| Formula | Symmetry | Case | Theory | Mean density of states in a window of roughly ±0.4 eV centred on E$_{F}$ [states/eV per atom] |
|---|---|---|---|---|
| TaNb$_{15}$ | Cmmm | neutral missing Nb atom (VNb) (site 3 of 7), 32-atom supercell | PBEsol | 1.344 |